First-principles data

Q: What does r2SCAN+rVV10//rev-vdW-DF2 give for CHNH₂* → NH₂* + CH* on HfSi(210) (Si-term., b < c < a) (remark: not checked against measurements)?
A: The reaction energy for separately adsorbed reactants and products is -0.32 eV.

Q: What does harmonic transition-state theory on rev-vdW-DF2 give for the reaction SiH3SiH* → SiH3* + SiH* on Si-terminated Mo5Si3(110) (remark: this method missed its lab check on barriers; the saddle is mainly another motion than the bond's breaking)?
A: The log10 of the forward rate coefficient in s⁻¹ at 200 °C is 8.3, the log10 of the forward rate coefficient in s⁻¹ at 300 °C is 9.2, the log10 of the forward rate coefficient in s⁻¹ at 400 °C is 9.7 and the log10 kb (s⁻¹ per site, unit coverages) at 300 °C is 3.7.

Task: estimate the ωB97M-V/SMD//B3LYP-D4 result for the intermediate in the aqueous cleavage of the Si-C bond of SiF-CH2 at a corner of the cage Si4(CH2)6, whose other corners bear H (a cluster model of SiC) by F⁻ (3 further explicit waters, etchant at 1 mol/L, associative path; at this point: adduct).
Answer: Wiberg bond index of the Si–C bond to the leaving group 0.78, IAO atomic charge at the Si centre 1.61 e and intrinsic atomic orbital (IAO) charge of the departing carbon -1.09 e

Q: What does harmonic transition-state theory on rev-vdW-DF2 give for SiCl₂OCH(CH₂N(CH₃)₂)(CH₃)* → SiClOCH(CH₂N(CH₃)₂)(CH₃)* + Cl* on the Si-terminated NiSi₂(111) surface (remark: this method missed its lab check on barriers)?
A: The log10 of the forward rate coefficient in s⁻¹ at 200 °C is 3.9, the log10 of the forward rate coefficient in s⁻¹ at 300 °C is 5.5, the log10 of the forward rate coefficient in s⁻¹ at 400 °C is 6.7 and the log10 kb (s⁻¹ per site, unit coverages) at 300 °C is 7.4.

Q: What does transition-state theory on HSE06-D3(BJ)//r2SCAN+rVV10 give for the reaction O-H* + MoO2Cl2 → O-MoO2Cl* + HCl at a full inhibitor layer of benzotriazole (bound by benzotriazole + OH* → C6H4N3* + H2O; 2.1 per nm²), less one molecule per cell, on amorphous SiO₂ with 4.1 OH/nm² (1.45 nm² supercell, gas pressure 10 Pa) (remark: not checked against measurements; one patch of a glass that a learned potential made; the reference layer relaxed to a lower form; the slab has a lower form; with estimated vibrations)?
A: The log₁₀ of the net reaction rate per surface site (s⁻¹) at 250 °C, side reactions ignored is -2.0, the log₁₀ of the net reaction rate per surface site (s⁻¹) at 400 °C, side reactions ignored is -1.6 and the log₁₀ of the net reaction rate per surface site (s⁻¹) at 550 °C, side reactions ignored is -1.4.

Q: What does hybrid DFT (HSE06) give for a substitutional molybdenum atom (Mo(C)) in diamond (carbon) (q = -1, 1 unpaired spin) (remark: rough, as its electronic state depends on the k-points)?
A: The Mo–C interatomic distance (4 closest C neighbours) is 1.84 Å.

Q: What does r2SCAN+rVV10 give for initially clean Ni(100) after adsorption of 12.5 H atoms per nm² (cell area 0.96 nm²) (remark: from a provisional projection)?
A: The ICOHP_avg,before of retained Ni–Ni back bonds for surface Ni that ends up bonded to 3 added H is -1.15 eV and the mean ICOHP of the intact Ni–Ni back bonds after modification, for surface Ni bonded to 3 added H is -0.88 eV.

Task: estimate the DFT (r2SCAN) result for the Lomer edge dislocation in BAs (boron arsenide) (F4̄3m) (Burgers vector 1/2⟨110⟩, line along ⟨110⟩, glide plane (001), core structure: 5/7 ring, dipole array with cores 16 Å apart) (remark: the same calculation in HSE06 missed its lab check; the crystal between the cell's cores is strongly sheared).
Answer: energy of the highest occupied state above the bulk valence band maximum, taken over both cores, for a bulk band gap of 1.4 eV 0.23 eV and E_LUMO − E_VBM(bulk), lowest over both cores (bulk Eg = 1.4 eV) 0.88 eV

Task: estimate the DFT (r2SCAN) result for a substitutional tellurium atom complexed with chlorine in an interstitial position (Te(Si)–Clᵢ) in silicon-I (net charge +1 e) (remark: such values missed their lab check; one k-point can split like atoms by about 0.3 eV; the frozen core may make Si's shifts 10 to 20% too large).
Answer: Si 2p ΔBE (initial state, defective minus perfect crystal, 2-atom average at 2.6 Å from the defect center) 0.70 eV, initial-state Si 2p core-level binding energy shift relative to the pristine crystal for an atom 2.9 Å from the defect center 0.72 eV, initial-state Si 2p core-level binding energy shift relative to the pristine crystal for an atom 3.2 Å from the defect center 0.68 eV, Si 2p ΔBE (initial state, defective minus perfect crystal, 2-atom average at 3.7 Å from the defect center) 0.41 eV, initial-state Si 2p core-level binding energy shift relative to the pristine crystal for an atom 3.9 Å from the defect center 0.29 eV and initial-state Si 2p core-level binding energy shift relative to the pristine crystal for an atom 4.0 Å from the defect center 0.30 eV

Task: estimate the r2SCAN on r2SCAN+rVV10 geometries result for an O atom (in O2; bonded to O, and to Si of the surface; accepting an H bond from N) of reacted O3 (split into O2 (on Si) and H2NO (with NH2 from the slab, with no bond to the surface)) on β-Si₃N₄(0001) slab terminated by 6.0 NH₂ and 6.0 NH per square nanometer of surface (adsorption density 0.67 nm⁻²) (remark: other products may be lower; less sure, as electrons probably drifted into a level that the hole pulls down).
Answer: final-state Bader charge of O, including the core-hole charge -0.47 e and Bader electrons gained by the adsorbate upon core-hole creation (overestimates the charge transfer) 0.38

Q: What does rev-vdW-DF2 give for the reaction Ru(EtCp)(dmpd)* → Ru(dmpd)* + (EtCp)* on Ru(0001) (dmpd: 2,4-dimethylpentadienyl) (remark: a lower path, on which other bonds change too, may exist; DFT didn't follow the whole path; the saddle is mainly another motion than the bond's breaking)?
A: The length of the breaking Ru-C bond in the transition state is 2.17 Å, the abs(ν_imag) at the TS, rigid slab is 49 cm^-1, the Bader charge on the adsorbate in the transition state (net) is -0.13 e and the E_ZPE(TS) − E_ZPE(IS) is -0.10 eV.

Q: What does r2SCAN+rVV10 give for the reaction Cl(g) → Cl(surface) on initially clean Al(100) after adsorption of 6.3 Cl atoms per nm² (cell area 1.27 nm²) (remark: this method missed its lab check; a rebuilt layer, which a real surface needn't reach)?
A: The avg. reaction energy, zero to current coverage is -3.70 eV.

Task: estimate the r2SCAN+rVV10 result for a rearranged form of bare C54-TiSi2(001), after adsorbing 5.1 Cl per nm² (cell area 1.57 nm²) (remark: a rebuilt layer, which a real surface needn't reach; from a provisional projection).
Answer: ⟨ICOHP⟩ before modification (intact back bonds to Si and Ti, surface Ti receiving 1 added Cl) -1.90 eV and average ICOHP of intact back bonds to Si and Ti after modification, for surface Ti bonded to 1 added Cl -1.46 eV

Task: estimate the HSE06 + Boltzmann transport with a constant relaxation time result for Zr₅Pb₃ (P6₃/mcm) (after r2SCAN structural relaxation) (remark: the same calculation in r2SCAN missed its lab check on Hall coefficients for a constant mean free path; a component's sign depends on the scattering that is assumed).
Answer: ordinary Hall coefficient R0 at 295 K in a weak field parallel to a (negative for electron-like carriers) 2.45 ×10⁻¹⁰ m³/C, 295 K low-field ordinary Hall coefficient (B along c, electrons negative, holes positive) 14.7 ×10⁻¹⁰ m³/C and orientationally averaged weak-field ordinary Hall coefficient at 295 K 6.53 ×10⁻¹⁰ m³/C

Q: What does DFT (PBEsol) give for layered hexagonal GaN co-doped with 12.5 cat% Zn and 12.5 cat% Hf, held flat (zero external stress, random alloy modelled by one Ga₃₆Zn₆Hf₆N₄₈ SQS) (remark: not checked against measurements)?
A: The E − Ewz is 295.7 meV per formula unit.

Task: estimate the r2SCAN+rVV10 result for an AbC BaC-stacked antiparallel heterobilayer of PtS₂ on HfS₂ (stacking listed bottom to top, anions in uppercase, layers strained to a common in-plane lattice constant) (remark: not checked against measurements).
Answer: stacking energy with respect to AbC AcB 10.65 meV per unit cell, interlayer distance between facing atomic planes 3.054 Å, electrostatic potential step Δφ across the slab (vacuum above minus below) -159.5 mV, interlayer shear mode frequency in the rigid-layer approximation 14.0 cm^-1, rigid-layer compressional mode frequency 28.6 cm^-1 and Δne transferred from the lower to the upper layer 4.57 ×10¹² cm⁻²

Task: estimate the DFT (PBEsol) result for polar orthorhombic (Pca21) Hf0.5Zr0.5O2 with Al on 12.5% of the cation sites and compensating vacancies on 3.12% of the O sites ((111) film at 0% biaxial strain, one quasi-random Hf14Zr14Al4O62 cell, single domain, axis 1 the long one and 3 along the polarization as counted from fluorite) (remark: not checked against measurements; a more distorted form of the stress-free polar phase is lower; linear only in small strains).
Answer: elastic modulus C44 69 GPa, elastic modulus C55 27 GPa and elastic modulus C66 63 GPa

Q: What does rev-vdW-DF2//r2SCAN+rVV10 give for the reaction GaMe3 → C3H8Ga* + H* (by C-H scission; GaMe3 = trimethylgallium) at a full inhibitor layer of butanethiol (bound by BuSH → C4H9S* + ½ H2; 5.9 per nm²), less one molecule per cell, on clean (110) facet of Mo (supercell area of 1.54 nm²) (remark: not checked against measurements; the top may be a constrained point on the way into the layer)?
A: The transition-state energy referenced to the reactants at infinite separation is 0.70 eV and the change in transition-state energy due to the inhibitor (inhibited − uninhibited, most favorable site on each) is 1.89 eV.

Q: What does PBE0-D3(BJ)//ωB97X-D3(BJ) give for ion-pair production in the gas phase (e + TiCl(OH)₃ → Ti(OH)₃⁺ + Cl⁻ + e) (remark: not checked against measurements)?
A: The minimum energy thermochemically required for the reaction at 0 K is 8.01 eV.

Task: estimate the rev-vdW-DF2 result for CHCHCHCHCH* on Ir(111) (remark: this method missed its lab check).
Answer: ΔEf [CH₄(g)/H₂(g) reference] 3.77 eV

Q: What does optB88-vdW//rev-vdW-DF2 give for D022 vanadium trialuminide?
A: The enthalpy of formation at 298 K (harmonic approximation) is -0.281 eV atom⁻¹.

Task: estimate the r2SCAN+rVV10 result for a free-standing (001) film of 8 cation layers cut from polar orthorhombic (Pca21) ZrO2 (polar axis c, 1×2 cell, with 1 × (O²⁻ added on the positive face and O²⁻ taken off on the negative face) per 53 Å² cell) (remark: not checked against measurements; the k-mesh can miss a band edge).
Answer: ionisation energy EI on the P+ side 7.36 eV, ionization energy of the negative polar surface 7.49 eV, Eea (positively polarised face) 4.04 eV, depth of the conduction band minimum below the vacuum level of the negative polar face 4.17 eV and computed band gap (counting any surface states) 3.3 eV

Q: What does ωB97M-V//ωB97X-D3(BJ) give for the gas-phase dissociation RuH2(CO)3⁺ (rearranged) → RuH2(CO)2⁺ (rearranged) + CO (remark: not checked against measurements; unsure, as CCSD(T) disagrees)?
A: The energy change on dissociation at 0 K is 1.76 eV.

Task: estimate the r2SCAN+rVV10 result for an antiparallel bilayer of SnS2 with its upper layer shifted 1/6 of the cell's long diagonal from AbC CbA stacking (at -4% biaxial strain, sites lettered from the bottom, anions in capitals, AbC AcB is at 1/3) (remark: not checked against measurements).
Answer: stacking energy with respect to AbC AcB 39.06 meV per unit cell, interlayer distance between facing atomic planes 3.481 Å and electrostatic potential step Δφ across the slab (vacuum above minus below) -0.3 mV